* Au6PbBi (Pmm2): DFT (PBEsol) computed band gap 0.0 eV
* monoclinic C2N2O6S2 (C2/c): HISS computed band gap 6.1 eV
* trigonal CdS (P3121): HSE06 hybrid DFT computed band gap 1.6 eV [observed: CdS (phase not stated): band gap 2.4 eV (bulk macrocrystals)]
* rhombohedral Ti3Mo2C2N3 (R3m): WC computed band gap 0.0 eV
* tetragonal FeCoPd6 (P4/mmm), at 7.5 GPa: PBEsol+DMFT computed band gap 0.0 eV
* rhombohedral NaHoO2 (R-3m): HSE06 hybrid DFT computed band gap 5.6 eV
* tetragonal Rh6CoNiAl8 (I4/mmm), +3% biaxial strain in the (001) plane, other dimensions held: HSE06 hybrid DFT computed band gap 0.0 eV
* tetragonal PbZn4S3Te2 (I4/mmm): HSE06 hybrid DFT computed band gap 0.0 eV
* Sc2ZrO (P63/mmc): HSEsol computed band gap 0.0 eV
* Cu2GaAlS4 (I-4), +3% uniaxial strain along [110], other dimensions held: HSE06 hybrid DFT computed band gap 2.5 eV
* monoclinic Cu4Cd2Ge2SeSTe6 (Cm), +3% biaxial strain in the (001) plane: HSE06 hybrid DFT computed band gap 0.6 eV
* Sc3IrCu2Al3 (P-62m): vdW-DF computed band gap 0.0 eV
* tetragonal MgCu2PbSe4 (I-4): HSE06 hybrid DFT computed band gap 0.0 eV
* Sc3O (P6322), +0.5% biaxial strain in the (0001) plane: HSE06 hybrid DFT computed band gap 0.0 eV
* hexagonal Ag2B (P63/mmc): HSE06 hybrid DFT computed band gap 0.0 eV
* tetragonal CrPt9Au2 (P4/mmm), on the lattice of CrPt9Cu2: HISS computed band gap 0.0 eV
* monoclinic BaZrTi2O7 (C2): optB88-vdW computed band gap 3.7 eV
* Li2TeCl6 (P-31m), +1.5% uniaxial strain along [1-100]: N12 computed band gap 2.9 eV
* La3RuGa (Fmmm): SCAN+rVV10 computed band gap 0.0 eV
* AlGaS3 (Pmm2): HSE06 hybrid DFT computed band gap 2.9 eV
* monoclinic GeSi5 (P2/c): TPSSh computed band gap 1.0 eV
* BaTl2Se2O8 (R-3m): vdW-DF-cx computed band gap 3.8 eV
* monoclinic PbTi3O7 (P21/m): HSE06 hybrid DFT computed band gap 3.3 eV
* rhombohedral RbYCl2Br2 (R3m): GW (G₀W₀@PBE) computed band gap 6.4 eV